Calculated properties

MnTeMoO6, sheet by r²SCAN => electron affinity 4.77 eV
(010)-oriented RaMg2S3 surface (Immm, orthorhombic), slab thickness = 10.4 Å by GGA-PBEsol => electron affinity 2.69 eV
Pd2Se3 (Cmcm, orthorhombic), free-standing 2D crystal, number of layers: 2 by rVV10 => electron affinity 4.72 eV
Nb3SBr7 (P3m1, trigonal), free-standing 2D crystal, number of layers: 2 by r2SCAN+D3(BJ) (remark: doubtful) => electron affinity 6.01 eV